First-principles data

According to harmonic transition-state theory on rev-vdW-DF2, Ir(cyclo[C(CH2)CHCHCHCH])(cod)* → Ir(cod)* + cyclo[C(CH2)CHCHCHCH]* on Ir(111) (cod: 1,5-cyclooctadiene) (remark: this method missed its lab check on barriers) has a log10 of the forward rate constant in s⁻¹ at 200 °C of 9.2, a log10 of the forward rate constant in s⁻¹ at 300 °C of 10.0, a log10 of the forward rate constant in s⁻¹ at 400 °C of 10.5 and a common logarithm of the rate constant of the back reaction in s⁻¹ per site, at 300 °C and unit coverages of 4.5.

According to harmonic transition-state theory on rev-vdW-DF2, the reaction WF2* + H* → WF* + HF* on Si-terminated tetragonal WSi2(112) (remark: this method missed its lab check on barriers; the saddle is only one stage's, and another may be higher; DFT didn't follow the whole path) has a base-10 logarithm of the per-site forward rate constant in s⁻¹ at 200 °C and unit coverages of 0.4, a base-10 logarithm of the per-site forward rate constant in s⁻¹ at 300 °C and unit coverages of 2.6, a base-10 logarithm of the per-site forward rate constant in s⁻¹ at 400 °C and unit coverages of 4.1 and a common logarithm of the rate constant of the back reaction in s⁻¹ per site, at 300 °C and unit coverages of 8.5.